Computed values

r2SCAN meta-GGA predicts that Y₃ScIr₄ (#123) has a colour CIELAB (L*) of 78, a colour CIELAB (a*) of 5, a colour CIELAB (b*) of 25 and a colour CIELAB (C*) of 26.